orthorhombic HfGeW2Si2 in Amm2; DFT (PBEsol); formation energy from the elements: -0.01 eV/atom
hexagonal Hf2CoAl3 in P63/mmc; DFT (r2SCAN); formation energy from the elements: -0.53 eV/atom
hexagonal Hf3Ta3GeSi2 in P-62m; DFT (LDA); formation energy from the elements: -0.57 eV/atom
rhombohedral TiV2MoO6 in R3; DFT (LDA) (remark: doubtful: it includes the strain energy of another functional's geometry); formation energy from the elements: -2.63 eV/atom